Simulation summary

HSE06 hybrid DFT run on tetragonal Ba4HfTi3O12 [I4mm] finished: calculated band gap = 3.64 eV
r2SCAN meta-GGA run on orthorhombic Ni5IrIn3Pb3 [Pmm2] finished: formation energy = -0.06 eV per atom
DFT (PBEsol) run on monoclinic La3AgSn3 [C2/m] finished: magnetic moment = 0.00 μB per atom
r2SCAN meta-GGA run on Sr2Mg2Zn15 [R-3m] finished: shear modulus = 41 GPa, Young's modulus = 102 GPa
r2SCAN meta-GGA run on orthorhombic Y2Ir2Ge [Immm], (103) face finished: surface energy = 1.39 J/m²
r2SCAN meta-GGA run on orthorhombic LaNi4Si [Cmmm], Zn interstitial defect (Zn_{i}) finished: change of the cell's net moment with one Zn atom added = 0.00 μB
r²SCAN+rVV10, for its lowest face run on orthorhombic La3Zn3Ga2 [Cmcm] finished: surface energy = 0.90 J/m², work function = 2.75 eV
r2SCAN meta-GGA run on MnPt6Zn5 [Cmmm] finished: bulk modulus = 193 GPa
r2SCAN meta-GGA run on monoclinic Mg2CdSe3 [Cc], (010) face finished: ionization energy = 6.44 eV
r2SCAN meta-GGA run on orthorhombic BaNd2O4 [Pnma] finished: electronic permittivity = 4.21, lowest optical vibration at Γ = 47 cm⁻¹, highest vibration at Γ, with the longitudinal shift = 571 cm⁻¹
r²SCAN+rVV10 run on hexagonal Gd3Au2In3 [P-62m] finished: density = 10.25 g/cm³, energy above competing phases = 33 meV/atom, cohesive energy = 4.28 eV/atom, states at Fermi level = 0.50 per eV per atom
r²SCAN+D4 run on rhombohedral Bi2Sb2Te3Se3 [R3m] finished: formation energy = -0.29 eV per atom
DD-r²SCANH with spin-orbit coupling run on rutile tin dioxide [P42/mnm] finished: excess of the least direct gap over the band gap by DD-r2SCANH = 0.00 eV
r2SCAN meta-GGA run on orthorhombic Ti3NbIn2 [Cmmm] finished: formation energy = -0.23 eV per atom
r2SCAN meta-GGA run on tetragonal Ti3Co4Ga [P4/mmm] finished: largest atomic moment = 1.21 μB, magnetisation = 0.34 T, size of the spin polarisation at Fermi level = 89 %, lead of parallel spins over the best other order = 55 meV per magnetic atom
HSE06 hybrid DFT run on cubic Zr4Sb3 [I-43d] finished: calculated band gap = 0.00 eV